[ωB97M-V//ωB97X-D3(BJ)] gaseous CuF(NH2), name: amidofluorocopper (remark: not checked against measurements; a ground state's spin is unsure): adiabatic ionization energy = 9.86 eV
[B2GP-PLYP-D3(BJ)//ωB97X-D3(BJ)] gaseous BH(NHMe)2, name: bis(methylamino)borane (remark: not checked against measurements): adiabatic ionization energy = 8.21 eV
[ωB97M-V//ωB97X-D3(BJ)] gaseous C7H5F2 (SMILES F[C](F)c1ccccc1) (remark: not checked against measurements): adiabatic ionization energy = 6.87 eV
[r2SCAN-D4//ωB97X-D3(BJ)] gaseous BHEt, name: ethylhydridoboron: adiabatic ionization energy = 6.99 eV
[ωB97M-V//ωB97X-D3(BJ)] gaseous NiCl(NMe3), name: chloro(trimethylamine)nickel (remark: not checked against measurements; an electronic state is unsure): adiabatic ionization energy = 7.47 eV
[ωB97M-V//ωB97X-D3(BJ)] gaseous NiOF, name: fluorooxonickel (remark: not checked against measurements; unsure, as CCSD(T) disagrees; the double hybrid and the other functionals disagree; a ground state's spin is unsure): adiabatic ionization energy = 11.46 eV
[B2GP-PLYP-D3(BJ)//ωB97X-D3(BJ)] gaseous CH2CN, name: cyanomethyl radical: adiabatic ionization energy = 10.19 eV, adiabatic electron affinity = 1.52 eV
[CCSD(T)//ωB97X-D3(BJ)] gaseous CoO2, name: cobalt dioxide (remark: not checked against measurements; a ground state's spin is unsure; lacks the spin-orbit correction): adiabatic ionization energy (the cation is rearranged) = 9.46 eV
[r2SCAN-D4//ωB97X-D3(BJ)] gaseous FeCp(SiH3)(CO)2, name: dicarbonyl(cyclopentadienyl)(silyl)iron (remark: not checked against measurements; the double hybrid and the other functionals disagree): adiabatic ionization energy = 7.71 eV
[ωB97M-V//ωB97X-D3(BJ)] gaseous SiCl2(OPh), name: dichloro(phenoxo)silicon (remark: not checked against measurements): adiabatic ionization energy = 7.13 eV
[CCSD(T)//ωB97X-D3(BJ)] gaseous OsO3F, name: fluorotrioxoosmium (remark: not checked against measurements): adiabatic ionization energy = 9.34 eV, vertical electron affinity = 2.14 eV, adiabatic electron affinity = 3.30 eV, anion vertical detachment energy = 3.94 eV
[PBE0-D3(BJ)//ωB97X-D3(BJ)] gaseous ZrFCl2, name: dichlorofluorozirconium (remark: not checked against measurements): adiabatic ionization energy = 7.87 eV, vertical electron affinity = 1.07 eV
[r2SCAN-D4//ωB97X-D3(BJ)] gaseous AuI2, name: gold diiodide (remark: not checked against measurements; a ground state's spin is unsure): adiabatic ionization energy = 8.75 eV
[ωB97M-V//ωB97X-D3(BJ)] gaseous InMe(StBu), name: (tert-butanethiolato)(methyl)indium (remark: not checked against measurements): adiabatic ionization energy = 6.07 eV
[r2SCAN-D4//ωB97X-D3(BJ)] gaseous Ga(iPr)3, name: triisopropylgallium (remark: not checked against measurements): adiabatic ionization energy = 7.13 eV, adiabatic electron affinity = 0.29 eV, anion vertical detachment energy = 0.95 eV
[PBE0-D3(BJ)//ωB97X-D3(BJ)] gaseous SiH, name: silylidyne radical: adiabatic ionization energy = 8.08 eV